formula & system & method & remark & result \\
\hline
Si(SiH$_{3}$)$_{3}$-F + H2O (aqueous Si-F cleavage assisted by HF, cluster model of halogen-etched Si) & 3 additional explicit water molecules, 1 M etchant, associative mechanism & ωB97M-V/C-PCM//B3LYP-D4 & this method missed its lab check; the change with temperature is unreliable & common logarithm of the transition-state theory (TST) rate per bond per second in 1 molar etchant at 80 °C -0.6 \\
the reaction CoCp(CO)2* → Co(cyclo[CCHCHCHCH])(CO)2* + H* on Co/Si-terminated CoSi(100) & - & rev-vdW-DF2 & this method missed its lab check & forward activation barrier from the adsorbed reactant 0.12 eV; TS energy vs. gas-phase reactant -2.10 eV \\
CNH* dissociation into NH* and C* on the Al/Rh-terminated RhAl(110) surface & - & optB88-vdW//rev-vdW-DF2 & not checked against measurements & reaction energy at infinite separation of the adsorbed species 0.65 eV \\
a-InGaZnO$_{4}$ (cooling rate 3 K/ps) & O atom (bonded to 2 In, 1 Ga and 1 Zn at 1.87 to 2.29 Å), non-defective cell, melt-quench realization 8 & r²SCAN & such values missed their lab check; a learned potential made the glass & C_Q(¹⁷O) -2.11 MHz; quadrupolar asymmetry parameter η$_{Q}$ 0.86 \\